YCrF6 (C2/m) by HSE06 → magnitude of the largest Cr magnetic moment within atomic spheres 2.41 μB
NbSeBr (R3m) by HSE06 → magnitude of the largest Nb magnetic moment within atomic spheres 0.49 μB
Cs2TaAt6 (I4/mmm) by HSE06 → magnitude of the largest Ta magnetic moment within atomic spheres 0.73 μB
Tl3Cu2CrF9 (C2/m) by HSE06 → magnitude of the largest Cr magnetic moment within atomic spheres 2.43 μB, magnitude of the largest Cu magnetic moment within atomic spheres 0.43 μB
Ba2PdRhO6 (C2/m) by HSE06 → magnitude of the largest Rh magnetic moment within atomic spheres 0.96 μB, magnitude of the largest O magnetic moment within atomic spheres 0.14 μB
RbNiCrF6 (P312) by HSE06 → magnitude of the largest Cr magnetic moment within atomic spheres 2.44 μB, magnitude of the largest Ni magnetic moment within atomic spheres 1.76 μB
BiV5O10 (C2/m) by HSE06 → magnitude of the largest V magnetic moment within atomic spheres 1.45 μB
Ba3CuPtO6 (C2/c) by HSE06 → magnitude of the largest Cu magnetic moment within atomic spheres 0.71 μB